Simulation summary

Within DFT-PBEsol, TaCo2Al3 (P4/mmm) is found to have a lowest zone-center optical phonon frequency (negative if imaginary) of 115.1 1/cm.

Within HSE06+D3(BJ), orthorhombic C3H20N4S10 (Fmm2) (at 1 GPa) is found to have a theoretical band gap Eg of 2.50 eV.

Within DFT-r2SCAN, tetragonal Ta-Rh-Co compound TaRhCo2 (P4/mmm) (biaxially strained by -3% in the (100) plane) is found to have a cell volume per atom of 12.3 A^3/atom.

Within DFT-r2SCAN, LiHg2InSe2S2 (P-4) is found to have a harmonic average of the effective mass of holes over crystal directions of 0.343 m₀.

tetragonal strontium copper oxide SrCu2O2 (I41/amd) was studied in SevenNet-l3i5 (machine-learned potential), where its cell volume per atom equals 15.0 A^3/atom.

monoclinic Co-Pd-Ni compound Co5Pd2Ni5 (C2/m) (biaxially strained by -3% in the (010) plane) was studied in DFT-r2SCAN, where its DOS within ~0.4 eV of EF equals 0.852 states/eV per atom, its spin polarisation in the vicinity of the Fermi level equals -68.72 %, its maximum atom-resolved spin moment equals 2.016 μ_B, its energy difference ΔE with respect to the unstrained lattice equals 21.19 meV atom⁻¹ and its average in-plane normal stress (+ tensile, − compressive) equals -10.39 GPa.

Pd2Co3In3 (P-62m) was studied in DFT-PBEsol, where its net spin moment equals 0.48 μB per atom.

tetragonal cobalt nickel silicide CoNi2Si2 (I4/mmm) was studied in rSCAN, where its DOS within ~0.2 eV of EF equals 0.439 states/eV per atom, its spin polarisation in the vicinity of the Fermi level equals -10.46 % and its maximum atom-resolved spin moment equals 1.939 μ_B.

orthorhombic Sc-Ir-Ag-Al compound Sc2IrAgAl4 (Amm2) was studied in MACE-MPA-0 (machine-learned potential), where its cell volume per atom equals 17.6 A^3/atom.

Within DFT-HSE06, monoclinic RbAsF4 (C2) is found to have a theoretical smallest direct gap of 6.305 eV.

CdO (Fm-3m) was studied in revTPSS, where its DOS within ~0.2 eV of EF equals 0.255 states/eV per atom and its mean magnitude of the group velocity on the Fermi surface equals 2.273 10⁵ m/s.

triclinic Pt8SeS7 (P1) (-0.8% uniaxial deformation along [010]) was studied in Hartree-Fock, where its theoretical smallest direct gap equals 9.402 eV.

Within DFT-r2SCAN, FePt5 (Cmmm) (spins ferromagnetic) is found to have a net spin moment of 0.86 μB per atom.

Within r2SCAN+D3(BJ), triclinic AuScBrI3 (P1) (remark: doubtful) is found to have a harmonic average of the effective mass of holes over crystal directions of 1.025 m₀.

Within HISS+SOC, orthorhombic Ta-V-Ni-Cd compound TaV2Ni6Cd3 (Cmmm) is found to have a theoretical band gap Eg of 0.00 eV.

monoclinic Ga6AlN2P5 (Cm) was studied in DFT-PBEsol, where its theoretical smallest direct gap equals 0.885 eV.

trigonal Al2TeO6 (P-31m) (biaxially strained by +3% in the (11-20) plane) was studied in DFT-PBEsol, where its cell volume per atom equals 9.7 A^3/atom.

monoclinic TiSn3S4Te4 (C2) was studied in BEEF-vdW, where its DOS within ~0.4 eV of EF equals 0.399 states/eV per atom.

trigonal MgCd5S3Te3 (P3m1) was studied in DFT-HSE06, where its theoretical band gap Eg equals 0.97 eV.

ScIn2YN4 (Pmm2) (on the lattice of ScGa2YN4) was studied in SOGGA, where its theoretical band gap Eg equals 1.11 eV.

orthorhombic rubidium thallium gold iodide RbTlAu2I4 (I222) was studied in DFT (LDA), where its harmonic average of the effective mass of holes over crystal directions equals 2.706 m₀.

Within DFT-r2SCAN, orthorhombic Pd-In-Bi compound Pd2In3Bi (Fmm2) is found to have a cell volume per atom of 21.3 A^3/atom.

rhombohedral lithium scandium tin oxide LiScSn2O6 (R3) was studied in DFT-HSE06, where its cell volume per atom equals 11.5 A^3/atom.

Within DFT-HSE06, orthorhombic Pt-Hg compound Pt3Hg5 (Cmmm) is found to have a theoretical band gap Eg of 0.00 eV.